Simulation summary

Compound	Case	Theory	Remark	Total magnetic moment per cell [μ_B]	Highest spin magnetic moment among all atomic sites [μ_B]
CsCl-type TiZn	neutral missing zinc atom, 32-site supercell	PBEsol	doubtful: the moment doesn't fit the electron count, so bands are partly filled on this k-mesh	0.531	0.029